DFT results

Q: What does HSE06+BSE give for C$_{6}$H$_{4}$Br$_{2}$O$_{2}$Se in Pc?
A: The binding energy E$_{bind}$ of the lowest momentum-direct exciton is 1.669 eV and the energy of the first bright exciton is 3.321 eV.